Calculations on *HCHO → *HCO + *H on C₂H₅*-precovered Ru(0001), 5.9 C₂H₅* nm⁻² (lateral cell area: 1.02 nm²) with rev-vdW-DF2 (remark: this method missed its lab check on clean surfaces' barriers) yield an activation energy from the adsorbed reactant of 0.19 eV and a transition-state energy relative to that on the clean surface, both referenced to the gas phase of 0.63 eV.